DFT (r2SCAN) run on Al₃In₂N₅ (Immm, No. 71) (remark: doubtful) finished: effective mass of electrons = 0.23 mₑ
rVV10 run on carbon ditelluride (Pa3̄, No. 205) (remark: doubtful: the result may have an error that comes from the set-up or the analysis) finished: effective mass of electrons = 1.26 mₑ
hybrid DFT (HSE06) run on CdBH₅ (C2/c, No. 15) finished: effective mass of electrons = 0.60 mₑ
EV93 run on Ga₂S₂Te (I4₁md, No. 109), -3% biaxial strain in the (110) plane (remark: doubtful) finished: effective mass of electrons = 0.52 mₑ
WC run on rubidium germanium chloride (Pmn2₁, No. 31) finished: effective mass of electrons = 0.83 mₑ
DFT (PBEsol) run on CsRb₂CdF₅ (Immm, No. 71) finished: effective mass of electrons = 0.49 mₑ
hybrid DFT (HSE06) run on MgSiO3 post-perovskite (Cmcm), +1.2% uniaxial strain along [100] finished: effective mass of electrons = 0.38 mₑ
hybrid DFT (HSE06) run on Pb₂LiCuS₂F₂ (P4̄m2, No. 115), -2.4% biaxial strain in the (001) plane finished: effective mass of electrons = 0.38 mₑ
hybrid DFT (HSE06) run on BeGa₂Te₄ (I4̄, No. 82), +1% biaxial strain in the (001) plane finished: effective mass of electrons = 0.47 mₑ
DFT (PBEsol) run on Y2S3 (Fddd), +2% biaxial strain in the (001) plane finished: effective mass of electrons = 0.46 mₑ
hybrid DFT (HSE06) run on K₄AuCuAsP (Cm, No. 8) finished: effective mass of electrons = 0.41 mₑ
DFT (r2SCAN) run on Ag3AuCd2O8 (P-1), -1.2% biaxial strain in the (010) plane (remark: doubtful) finished: effective mass of electrons = 2.76 mₑ
HSE06+D3 run on C₄H₈N₂O₂Se (P1̄, No. 2) (remark: doubtful: the cell may not be fully relaxed) finished: effective mass of electrons = 3.09 mₑ
r2SCAN+D3(BJ) run on C₅H₁₀N₂Te₂ (C2/c, No. 15), at 2 GPa finished: effective mass of electrons = 1.41 mₑ
DFT-LDA run on Ca₃SbBrCl₂ (P4/mmm, No. 123) finished: effective mass of electrons = 0.40 mₑ
rVV10 run on C4H8N10O8 (P-1), +1.6% biaxial strain in the (010) plane (remark: doubtful) finished: effective mass of electrons = 4.46 mₑ